First-principles data

According to HSE12, Na2MgZrSe4 (space group P2/m) (+1% biaxial strain in the (010) plane) has a calculated band gap of 1.72 eV.
At the HSE06 level, tetragonal HfRhCuSi$_2$ (space group #119) shows a calculated band gap of 0.00 eV.
At the HSE06 level, trigonal Ba$_3$Sc$_2$ZrS$_9$ (space group #164) shows a calculated band gap of 0.00 eV.
According to HSE12s, monoclinic HfZrZnN (space group #12) has a calculated band gap of 0.00 eV.
According to HSE06, orthorhombic CaLaGaSi (space group #38) has a calculated band gap of 0.00 eV.
At the M11 level, NaLi2Sb (space group R3m) shows a calculated band gap of 4.77 eV.
According to r2SCAN, FrAgO2 (space group Cmcm) has a calculated band gap of 1.46 eV.
At the rev-vdW-DF2 level, trigonal HgGaCl (space group #156) shows a calculated band gap of 1.04 eV.
According to HSE06, cubic Ba$_2$AlTaO$_6$ (space group #225) (+1.5% uniaxial strain along [001], other dimensions held) has a calculated band gap of 4.71 eV.
According to HSE06, rhombohedral Ga$_7$P$_4$As$_3$ (space group #160) (on the lattice of Al7P4As3) has a calculated band gap of 1.92 eV.
According to HSE06, tetragonal Cu$_2$Ag (space group #129) (on the lattice of Cu2Sn) has a calculated band gap of 0.00 eV.
At the HSE06 level, trigonal Y$_2$O$_2$Se (space group #164) (-2% uniaxial strain along [11-20]) shows a calculated band gap of 3.09 eV.
At the LDA level, cubic Au$_7$Rh (space group #225) (on the lattice of Ir7Rh) shows a calculated band gap of 0.00 eV.
At the DD-r2SCANH level, rhombohedral YScO$_3$ (space group #161) shows a calculated band gap of 7.28 eV. Experimentally, YScO3 (amorphous) has a band gap of 6.0 eV (film).
According to DD-RSH-CAM, SnO2 (space group Ibam) (at 6 GPa) has a calculated band gap of 3.63 eV. When SnO2 (P42/mnm) at ambient pressure is measured, the band gap is 3.5 eV (approximate).
According to evGW0@PBEsol, trigonal K$_2$CuIrH$_6$ (space group #164) has a calculated band gap of 3.74 eV.
According to HSE06, monoclinic Lu$_2$Ge$_2$O$_7$ (space group #12) (on the lattice of Lu2Si2O7) has a calculated band gap of 6.00 eV.
According to HSE12s, tetragonal Ta$_2$W$_2$Nb (space group #107) has a calculated band gap of 0.00 eV.
According to HSE12s, hexagonal Ti$_4$AlO$_2$S (space group #187) has a calculated band gap of 0.00 eV.
According to rMS-RPBEl, orthorhombic PdPt$_5$Ag$_2$ (space group #71) (+1.6% uniaxial strain along [001], other dimensions held) has a calculated band gap of 0.00 eV.
At the r2SCAN+D3(BJ) level, orthorhombic Sr$_2$HfO$_4$ (space group #55) shows a calculated band gap of 3.96 eV.
At the rVV10 level, Sr2H4Se3S (space group Cm) shows a calculated band gap of 2.71 eV.
At the BEEF-vdW level, monoclinic Li$_2$LaBiTe$_4$ (space group #10) shows a calculated band gap of 1.18 eV.
At the HSEsol level, trigonal TiSn$_3$SSe$_7$ (space group #156) shows a calculated band gap of 0.67 eV.